r2SCAN on r2SCAN+rVV10 geometries gives an O atom (in C2H7O3Si; bonded to C and Si; accepting an H bond from O) of the adsorbed product of the step O-Si(OMe)3* + H2O → O-Si(OH)(OMe)2* + MeOH (earlier: Si(OMe)4 binds at O-H and loses OMe as MeOH) on amorphous SiO2 with 4.1 OH per nm² (coverage 0.69 per nm²) (remark: one small patch, and a learned potential made the glass; the surface is metastable, as it has a lower form; the product may have lower forms) a ground-state Bader charge of O of -1.38 e, a final-state partial charge on O from Bader analysis, including the charge of the core hole of -0.78 e and a screening electrons gained by the adsorbate with the core hole (Bader count, which overstates charge transfer) of 0.11.
r2SCAN predicts that an O atom (bonded to 1 Si at 1.61 Å and 1 Ti at 1.96 Å with an angle of 130°; 2.4 Å from the defect's centre; 2.0 Å into the amorphous SiO2 from the electrode's outer plane) at an O vacancy (2.0 Å into the amorphous SiO2 from the electrode's outer plane) in a stack of TiN(001)/a-SiO₂/TiN(001) (+1.7 O/nm²) (remark: one small model of the interface) has a ground-state Bader charge of O of -1.49 e and a core-hole-induced increase in on-site electron occupation for bands within about 1 eV of EF of -0.02.
r2SCAN on r2SCAN+rVV10 geometries predicts that an O atom (in C9H21O3Ti; bonded to C and Ti; accepting an H bond from O; one of 2 alike) of the adsorbed product of the step O-H* + Ti(OiPr)4 → O-Ti(OiPr)3* + iPrOH on a-HfO₂ (6.7 OH/nm²) (0.84 nm⁻² coverage) (remark: one small patch, and a learned potential made the glass; the product may have lower forms) has a ground-state Bader charge of O of -1.19 e, a final-state partial charge on O from Bader analysis, including the charge of the core hole of -0.72 e, a screening electrons gained by the adsorbate with the core hole (Bader count, which overstates charge transfer) of 0.20 and a spread of the O 1s initial-state shifts across like atoms (highest minus lowest) of 0.13 eV.
r2SCAN on r2SCAN+rVV10 geometries predicts that an O atom (bonded to Mo) of intact adsorbed MoO2Cl2 on diamond(100)-2×1, clean, symmetric-dimer model (0.99 nm⁻² coverage) (remark: partly dissociated, with a bond stretched by over 18%) has a ground-state Bader charge of O of -0.71 e.
r2SCAN on r2SCAN+rVV10 geometries gives a surface O atom (bonded to Ga, and to Si of the adsorbate; level with the adsorbate-free surface's top heavy atom) beside the adsorbed product of the step O-H* + Si2Cl6 → O-Si(SiCl3)Cl2* + HCl (SiCl3 = trichlorosilyl) on GaAs(110) with one OH adsorbed at each top-layer Ga site and one H at each top-layer As site (0.74 nm⁻² coverage) (remark: the surface is metastable, as it has a lower form; the product may have lower forms) a ground-state Bader charge of O of -1.48 e and a final-state partial charge on O from Bader analysis, including the charge of the core hole of -0.87 e.
r2SCAN gives an O atom (bonded to 2 Al at 1.72 to 1.86 Å and 1 La at 2.29 Å; bonded to the added La; 3.5 Å into the amorphous Al2O3 from the electrode's outer plane) at La on Al's site (2.4 Å into the amorphous Al2O3 from the electrode's outer plane) in a stack of Mo(110)/a-Al₂O₃/Mo(110) stack with 6.2 extra O atoms per nm² (remark: one small model of the interface; the stack has a lower, rebuilt form) a ground-state Bader charge of O of -1.61 e and a core-hole-induced increase in on-site electron occupation for bands within about 1 eV of EF of 0.00.
r2SCAN predicts that O substituting for Si at the (111) coherent twin boundary in Si (elemental silicon) (Fd3̄m) (charge state 0) has a net atomic charge of O from Bader analysis, site nearest the fault plane of -1.70 e, a distance between oxygen and its closest atom, for O on the site nearest the fault plane of 1.692 Å, a net atomic charge of O from Bader analysis, far from the fault of -1.71 e, a nearest-neighbor distance of O far from the fault of 1.687 Å and a relaxation volume Ω_rel in the bulk-like region distant from the fault of -12.1 Å^3.
r2SCAN on r2SCAN+rVV10 geometries predicts that a surface O atom (bonded to 3 Zn, and to Al of the adsorbate; 0.8 Å below the adsorbate-free surface's top heavy atom) beside the adsorbed product of the step AlMe2* → AlMe* + Me* (earlier: AlMe3 monomer dissociates at its bond to Me) on bare wurtzite ZnO(10-10) (coverage 0.75 per nm²) (remark: the product may have lower forms) has a ground-state Bader charge of O of -1.40 e and a final-state partial charge on O from Bader analysis, including the charge of the core hole of -0.88 e.
r2SCAN predicts that Ta on Hf's site next to Y on Zr's site in HfZrO4 (Pc) (polar orthorhombic phase, Hf and Zr in alternate (001) planes, charge 0) has a Bader charge on a single O atom at 0.9 Å from the defect centre of -1.28 e, an O QTAIM charge (single atom, 2.1 Å from the defect centre, lower-valued of 2 site types there) of -1.32 e, a Bader charge on a single O atom at 2.1 Å from the defect centre, the higher of 2 distinct values there of -1.26 e, a Bader charge on a single O atom at 2.6 Å from the defect centre of -1.31 e, a Bader charge on a single O atom at 2.7 Å from the defect centre of -1.30 e and a Bader charge on a single O atom at 2.8 Å from the defect centre of -1.34 e.
r2SCAN on r2SCAN+rVV10 geometries gives an O atom (bonded to Mo) of intact adsorbed MoO2Cl2 on hydroxyl-terminated hexagonal La₂O₃(0001) with a surface OH density of 10.0 nm⁻² (0.83 nm⁻² coverage) (remark: one of several forms of this termination; the surface is metastable, as it has a lower form; partly dissociated, with a bond stretched by over 18%; a bond of the surface opens; a little less sure, as it converged slowly) a final-state partial charge on O from Bader analysis, including the charge of the core hole of -0.57 e and a screening electrons gained by the adsorbate with the core hole (Bader count, which overstates charge transfer) of 0.34.
r2SCAN predicts that the C–Be complex (C_{O}–Be_{Ga}) in monoclinic gallium sesquioxide (net charge +3, Ga and O sites with Ga–O bond lengths of 1.94–2.07 Å (×6) and 1.87–2.07 Å (×4) respectively) has an avg. Bader charge (2 O sites, 1.9 Å from defect center) of -1.26 e, an avg. Bader charge (2 O sites, 2.0 Å from defect center) of -1.41 e, a Bader charge on a single O atom at 2.4 Å from the defect centre of -1.41 e, a Ga QTAIM charge (single atom, 2.9 Å from the defect centre, lower-valued of 2 site types there) of 1.74 e, an average Bader charge of 2 Ga atoms 2.9 Å from the defect center (higher-valued of 2 types at that distance) of 1.95 e and a Bader charge on a single O atom at 3.1 Å from the defect centre of -1.28 e.
r2SCAN on r2SCAN+rVV10 geometries gives an O atom (bonded to H and C, and to Cu of the surface; donating an H bond to O) of intact adsorbed iPrOH on clean Cu₂O(111) slab (0.81 nm⁻² coverage) (remark: another termination may be more stable; the surface is metastable, as it has a lower form; includes a rearrangement of the slab) a ground-state Bader charge of O of -1.20 e, a final-state partial charge on O from Bader analysis, including the charge of the core hole of -0.97 e and a screening electrons gained by the adsorbate with the core hole (Bader count, which overstates charge transfer) of 0.24.